Computed values

| Crystal | System | Theory | Remark | Size of the quadrupole coupling C_Q of ¹⁷O (mean over 28 sites) [MHz] | Size of the quadrupole coupling C_Q of ¹⁷O (lowest of 28 sites) [MHz] | Size of the quadrupole coupling C_Q of ¹⁷O (highest of 28 sites) [MHz] | Scatter (1σ) of the size of the quadrupole coupling C_Q of ¹⁷O (over 28 sites) [MHz] | Size of the quadrupole coupling C_Q of ¹⁷O (mean over the 3 sites where it's bonded to 2 Ga and 1 Zn) [MHz] | Size of the quadrupole coupling C_Q of ¹⁷O (mean over the 5 sites where it's bonded to 2 In, 1 Ga and 1 Zn) [MHz] |
|---|---|---|---|---|---|---|---|---|---|
| a-InGaZnO4 (cooling rate 3 K/ps) | O atom (of those within 4 Å) whose 1s level changes most at interstitial H (charge -1) | LAK on r2SCAN geometries | such values missed their lab check; a learned potential made the glass; most sites include a lasting rearrangement of the glass; most sites probably have a lower form | 3.61 | 1.86 | 5.55 | 1.03 | 4.07 | 3.17 |